First-principles data

* Co8NiAg intermetallic (space group P3m1): PBEsol density of electronic states g(E) within roughly 0.4 eV on either side of the Fermi level 0.915 states/eV per atom, electron spin polarization in an energy window around E_F -54.13 %, largest on-site spin moment 1.698 Bohr magnetons